Simulation summary

We ran r2SCAN-D4//ωB97X-D3(BJ) on the dissociation of gaseous FeI(CO) into FeI and CO (remark: not checked against measurements; a ground state's spin is unsure) and found that its bond dissociation energy at 0 K is 2.22 eV.
When the dissociation of gaseous AcOH into CH$_3$CO and OH (parent molecule: acetic acid) is calculated with PBE0-D3(BJ)//ωB97X-D3(BJ) (remark: not checked against measurements), the bond dissociation energy at 0 K is 4.60 eV.
We ran ωB97M-V//ωB97X-D3(BJ) on TaO$_2$H → Ta(O)H + O (gas phase) (remark: not checked against measurements; a ground state's spin is unsure) and found that its bond dissociation energy at 0 K is 7.15 eV.
We ran PBE0-D3(BJ)//ωB97X-D3(BJ) on the gas-phase dissociation TaMeCl2 → TaMeCl + Cl (remark: not checked against measurements; a ground state's spin is unsure) and found that its bond dissociation energy at 0 K is 5.08 eV.